Simulation summary

* Al3GaO6 in R3, tin-for-gallium substitution (SnGa), substituted fraction x = 1/4: LDA lattice parameter a 4.840 Å, c-axis lattice parameter 13.04 Å, doped-site bond distance d_avg, averaged over the 6 nearest neighbours 2.167 Å, volumetric strain based on volume per atom 2.675 %
* N2NbV in Pmm2, antimony-for-niobium substitution (Sb_Nb), x_Sb = 25%: r²SCAN lattice parameter a 2.806 Å, lattice constant b 2.874 Å, c-axis lattice parameter 4.965 Å, doped-site bond distance d_avg, averaged over the 6 nearest neighbours 2.298 Å, volumetric strain based on volume per atom 2.720 %
* HfZr5N6 in P-6m2, C substituting for N (site 1 of 3), 16.7% C: r²SCAN lattice parameter a 3.193 Å, c-axis lattice parameter 16.51 Å, doped-site bond distance d_avg, averaged over the 6 nearest neighbours 2.288 Å, volumetric strain based on volume per atom 1.436 %
* O4SiSn in Cmmm, fluorine-for-oxygen substitution (FO) (3-fold site), substituted fraction x = 1/16: GGA-PBEsol lattice parameter a 6.461 Å, lattice constant b 6.479 Å, c-axis lattice parameter 2.937 Å, average nearest-neighbor distance at the doped site 1.739 Å, volumetric strain based on volume per atom 3.107 %
* SnGeSi in P-3m1, B substituting for Si, 1 in 8: GGA-PBEsol lattice parameter a 4.074 Å, c-axis lattice parameter 10.22 Å, doped-site bond distance d_avg, averaged over the 4 nearest neighbours 2.179 Å, volumetric strain based on volume per atom -3.702 %
* AlAs in Imm2, under -1.6% of biaxial strain in the (110) plane: GGA-PBEsol lattice parameter a 3.950 Å, lattice constant b 4.064 Å, c-axis lattice parameter 5.586 Å
* WB4 in Immm, Mo substituting for W, under +1.5% of biaxial strain in the (001) plane, 1 in 6: GGA-PBEsol lattice parameter a 3.002 Å, lattice constant b 5.026 Å, c-axis lattice parameter 5.751 Å, doped-site bond distance d_avg, averaged over the 12 nearest neighbours 2.290 Å, volumetric strain based on volume per atom -0.048 %
* Ag5CuSn2 in Pm, lithium-for-silver substitution (LiAg) (site 1 of 5), substituted fraction x = 1/20: GGA-PBEsol lattice parameter a 5.008 Å, lattice constant b 4.678 Å, c-axis lattice parameter 5.942 Å, doped-site bond distance d_avg, averaged over the 12 nearest neighbours 2.894 Å, volumetric strain based on volume per atom -0.491 %
* Sn2STe in R-3m, P substituting for S, 1 in 7: r²SCAN lattice parameter a 4.307 Å, c-axis lattice parameter 20.84 Å, doped-site bond distance d_avg, averaged over the 6 nearest neighbours 2.840 Å, volumetric strain based on volume per atom -0.902 %
* Al2Ga3Sb5 in Cm: GGA-PBEsol lattice parameter a 7.514 Å, lattice constant b 4.341 Å, c-axis lattice parameter 17.87 Å
* MoSe4Ta in P-6m2: r²SCAN+D3(BJ) lattice parameter a 3.379 Å, c-axis lattice parameter 12.94 Å
* perovskite F3MnRb in Pm-3m: GGA-PBE lattice parameter a 4.287 Å; vs experimental value: a = 4.25 Å (cubic, X-ray diffraction)
* PtSi3Sm in I4mm: GGA-PBE lattice parameter a 4.305 Å, c-axis lattice parameter 9.732 Å, density 7.914 g/cm^3, ⟨d_NN⟩ 2.560 Å, separation of the closest pair of atoms 2.405 Å
* MoSe2TaTe2 in P-6m2, phosphorus-for-selenium substitution (PSe), x_P = 12.5%: rev-vdW-DF2 lattice parameter a 3.459 Å, c-axis lattice parameter 13.41 Å, doped-site bond distance d_avg, averaged over the 3 nearest neighbours 2.458 Å, volumetric strain based on volume per atom -1.351 %
* matlockite (ClFPb), selenium-for-chlorine substitution (SeCl), substituted fraction x = 1/8: r²SCAN lattice parameter a 4.121 Å, c-axis lattice parameter 7.282 Å, doped-site bond distance d_avg, averaged over the 13 nearest neighbours 3.332 Å, volumetric strain based on volume per atom 1.182 %
* CdMg2O4Zn in Cm, indium-for-magnesium substitution (InMg) (site 2 of 2), substituted fraction x = 1/8: GGA-PBE lattice parameter a 12.36 Å, lattice constant b 3.394 Å, c-axis lattice parameter 5.912 Å, doped-site bond distance d_avg, averaged over the 4 nearest neighbours 2.130 Å, volumetric strain based on volume per atom 2.453 %
* CdF2, sheet: GGA-PBE lattice parameter a 3.542 Å, out-of-plane distance between the outermost atoms 2.002 Å
* AgNa3O in Pm-3m: GGA-PBEsol lattice parameter a 4.598 Å, density 3.294 g/cm^3, ⟨d_NN⟩ 2.489 Å, mean bond length at the Ag site for 12-fold coordination 3.251 Å
* PdTi2Zn in P4/mmm, platinum-for-palladium substitution (PtPd), doped at 1 in 8, biaxially strained by -1% in the (001) plane: GGA-PBEsol lattice parameter a 3.157 Å, c-axis lattice parameter 6.039 Å, doped-site bond distance d_avg, averaged over the 14 nearest neighbours 2.883 Å, volumetric strain based on volume per atom 0.015 %
* CdHgS3Zn in P3m1: GGA-PBE lattice parameter a 4.088 Å, c-axis lattice parameter 10.09 Å, density 5.395 g/cm^3, ⟨d_NN⟩ 2.465 Å, separation of the closest pair of atoms 2.345 Å
* B1 ClK, barium-for-potassium substitution (BaK), substituted fraction x = 1/16: r²SCAN lattice parameter a 6.364 Å, doped-site bond distance d_avg, averaged over the 6 nearest neighbours 3.095 Å, volumetric strain based on volume per atom 3.587 %
* GeSi3 in P1, phosphorus-for-germanium substitution (PGe) (site 1 of 3), substituted fraction x = 1/6: GGA-PBEsol lattice parameter a 3.872 Å, lattice constant b 6.713 Å, c-axis lattice parameter 10.20 Å, doped-site bond distance d_avg, averaged over the 4 nearest neighbours 2.352 Å, volumetric strain based on volume per atom -1.486 %
* NaAlSTe in Pmm2, Bi substituting for Te, 1 in 8: r²SCAN lattice parameter a 3.830 Å, lattice constant b 4.222 Å, c-axis lattice parameter 6.979 Å, doped-site bond distance d_avg, averaged over the 2 nearest neighbours 2.690 Å, volumetric strain based on volume per atom 0.438 %
* CrI6Ti in R3: PBE+D3(BJ) lattice parameter a 6.876 Å, c-axis lattice parameter 19.55 Å, density 5.360 g/cm^3, ⟨d_NN⟩ 2.740 Å, mean interlayer distance 6.516 Å
* Ge3Sn in Pmn21, phosphorus-for-germanium substitution (PGe) (site 3 of 6), x_P = 8.33%: r²SCAN (remark: doubtful: the k-mesh, or the interpolation on it, may be too coarse) lattice parameter a 4.250 Å, lattice constant b 13.54 Å, c-axis lattice parameter 7.145 Å, doped-site bond distance d_avg, averaged over the 4 nearest neighbours 2.511 Å, volumetric strain based on volume per atom -0.187 %
* Ge2N4Si in P21/m, oxygen-for-nitrogen substitution (ON) (site 3 of 4), substituted fraction x = 1/16: GGA-PBE lattice parameter a 7.999 Å, lattice constant b 3.057 Å, c-axis lattice parameter 8.018 Å, doped-site bond distance d_avg, averaged over the 3 nearest neighbours 1.889 Å, volumetric strain based on volume per atom 1.686 %
* PtNiCuAl3 in R3m, Zn substituting for Al (next to 3 Al, 3 Cu, 3 Ni and 1 Pt), 1 in 12: r²SCAN lattice parameter a 4.023 Å, c-axis lattice parameter 20.23 Å, doped-site bond distance d_avg, averaged over the 10 nearest neighbours 2.693 Å, volumetric strain based on volume per atom -0.134 %
* IrO4Ti in P21/c: GGA-PBEsol lattice parameter a 4.883 Å, lattice constant b 4.842 Å, c-axis lattice parameter 4.874 Å, density 8.765 g/cm^3, ⟨d_NN⟩ 1.977 Å, conventional unit cell angle β 91.23 deg
* P2Pd3S8 in P-3m1, arsenic-for-phosphorus substitution (AsP), substituted fraction x = 1/4: PBE+D3(BJ) lattice parameter a 6.800 Å, c-axis lattice parameter 7.307 Å, doped-site bond distance d_avg, averaged over the 4 nearest neighbours 2.226 Å, volumetric strain based on volume per atom 0.996 %
* N2NbTa in Pmm2, carbon-for-nitrogen substitution (CN) (next to 4 Nb and 2 Ta), x_C = 25%: GGA-PBEsol lattice parameter a 2.855 Å, lattice constant b 2.953 Å, c-axis lattice parameter 5.118 Å, doped-site bond distance d_avg, averaged over the 6 nearest neighbours 2.219 Å, volumetric strain based on volume per atom 1.246 %
* Al2CTe in R3m: GGA-PBEsol lattice parameter a 3.625 Å, c-axis lattice parameter 20.01 Å
* cubic InN: GGA-PBEsol lattice parameter a 4.987 Å, density 6.901 g/cm^3, ⟨d_NN⟩ 2.159 Å, mean bond length at the In site for 4-fold coordination 2.159 Å; vs experimental value: a = 4.98 Å (3C, 298 K), density = 6.97 g/cm³ (cubic, X-ray)